DFT results

With r²SCAN, we obtain for an In atom (bonded to 6 O; 3.81 Å from the defect) at an O vacancy holding two H (charge 0; as two H on metals; the missing O was bonded to 1 In, 1 Ga and 2 Zn; nearest metals Ga at 1.9 Å, Zn at 2.2 Å, In at 2.4 Å, Zn at 2.5 Å and Ga at 3.5 Å) in amorphous phase of InGaZnO4 (3 K/ps quench) (remark: such values missed their lab check, which had only other elements; a learned potential made the glass) a quadrupole coupling C_Q of ¹¹⁵In of -145 MHz and a field-gradient asymmetry η of 0.35.